Computed values

[DFT-PBEsol] F at the Σ5 (310)[001] symmetric tilt grain boundary in fcc Cu, 1.24 solute atoms per nm² (remark: the same calculation in r2SCAN missed its lab check): solute segregation energy from its most stable site in bulk Cu to the most favourable segregation site (negative for exothermic segregation) = -1.02 eV